Simulation summary

crystal; space group; case; method; remark; result; lab value
InCd2NaS4; I-42m, #121; -; GGA-PBEsol; -; formation energy per atom -0.7 eV/atom; -
Al3N2P; P3m1, #156; +1.5% shear, axes [0001] and [11-20]; HSE; -; "average DOS within approximately ±0.4 eV of the Fermi level 0.022 states/eV per atom; E_strained − E_unstrained 0.626 meV per atom; shear component of the stress tensor 1.012 GPa"; -
CuIn3P2S2; P-4m2; -; TM; -; average volume per atom 23 Å³ per atom; -
Zr2NTe; P63/mmc; -; r²SCAN; -; "phonon-limited in-plane resistivity ρ_ab at room temperature 31.26 micro-ohm cm; e-ph resistivity at room temperature (I ∥ c) 27.25 micro-ohm cm; electron-phonon coupling parameter 0.525; electron mean free path (EMFP) at room temperature 5.314 nm"; -
V3Mo3Sn2; R32; on the lattice of V3Mo3Ge2; GGA-PBEsol; -; room-temperature resistivity 34 micro-ohm cm; -
ordered ZrTe0.5Se0.5; Imma, #74; -; r²SCAN+D3(BJ); -; average volume per atom 23 Å³ per atom; -
Mn2As; P4/nmm; -; HSE; -; "average DOS within approximately ±0.2 eV of the Fermi level 0.198 states/eV per atom; electron spin polarization in an energy window around E_F -18.40 %; highest spin moment of any atom 4.450 μ_B"; ordered moment 3.5 μB (Cu2Sb (C38) type, for Mn, 298 K, B site, neutron diffraction)
ordered TiSe0.5S0.5; Imma, #74; cell parameters taken from Zr2SeS; r²SCAN; -; calculated band gap 0.0 eV; -
ordered Mg0.5Cd0.25Zn0.25O; R-3m, #166; external pressure of 10 GPa; r²SCAN; -; "orientation-averaged phonon thermal conductivity at room temperature 12.47 W/(m K); phonon thermal conductivity perpendicular to the c-axis at room temperature 14.37 W/(m K); lattice thermal conductivity parallel to c (300 K) 8.670 W/(m K); orientation-averaged phonon thermal conductivity at room temperature for isotopically pure material 12.98 W/(m K)"; -
ordered BaMg0.5Cd1.5Ge2; C222, #21; -0.5% biaxial strain parallel to (001); GGA-PBEsol; -; average volume per atom 24 Å³ per atom; -
NiYB2; Amm2, #38; -; HSE; -; formation energy per atom -0.3 eV/atom; -
BiSr2SbO6; R-3, #148; -; GGA-PBEsol; -; Debye temperature derived from elastic moduli 337.8 K; -
TiSn4S4Se6; P3m1, #156; -; r²SCAN; -; calculated minimum direct band gap 0.625 eV; -
Lu4N2S2Se; C2/m; -; PET-OMat-S (machine-learned potential); -; average volume per atom 20 Å³ per atom; -
OsRuAs4; P2/m; -; OFR2; doubtful; harmonic mean of the directional hole effective masses 0.927 m_0; -
CSi5; C2/m, #12; -; GGA-PBEsol; -; minimum optical phonon frequency ω_min at the Γ point (imaginary modes negative) 106.3 cm-1; -
rocksalt PbSe; Fm-3m, #225; +0.5% biaxial strain parallel to (110); GFN1-xTB (tight binding); -; "E_strained − E_unstrained 0.709 meV per atom; mean biaxial stress (tension positive) 0.857 GPa"; -
Ge2TeSe4S2; C2, #5; -; r²SCAN+rVV10; -; minimum optical phonon frequency ω_min at the Γ point (imaginary modes negative) 65.18 cm-1; -
SnTiO4; I41md, #109; -; r²SCAN+D3(BJ)-ATM; -; highest phonon frequency at q = 0 for the cell used in the calculation 786.7 cm-1; -
Mg2Hg4SeTe5; Cm, #8; -; SevenNet-l3i5 (machine-learned potential); -; bulk modulus B 34 GPa; -
NbTiSb; I4/mmm, #139; -; HSE; -; average volume per atom 19 Å³ per atom; -
ZnMg2S2Se; Cmc21, #36; -; GGA-PBEsol; -; "mean electronic dielectric constant ε_∞ 4.955; orientationally averaged refractive index in the long-wavelength limit 2.226"; -
ordered W0.25Mo0.75C; Pmm2, #25; -; HISS; -; average volume per atom 10 Å³ per atom; -
Heusler SnPd2Sc; Fm-3m, #225; uniaxial strain ε = +1% along [001]; HSE03; -; "average DOS within approximately ±0.2 eV of the Fermi level 0.382 states/eV per atom; ⟨v_F⟩ 6.251 10⁵ m/s"; -